Calculated properties

Q: What does r²SCAN with HSE06 band edges give for interstitial Ga in defect chalcopyrite ZnGa2S4 in I-4 (in the growth that favours it most)?
A: The formation energy with Fermi level at valence band top (charge +3) is -3.89 eV and the formation energy with Fermi level at valence band top (charge +2) is -1.45 eV.